In<sub>3</sub>AlSe<sub>6</sub> in R3, rhombohedral, (0001) plane strained biaxially by -1.5%
functional: r²SCAN-L
remark: doubtful: the gap is so narrow that the bands may be crossed or inverted
calculated lowest direct bandgap: 0.264 eV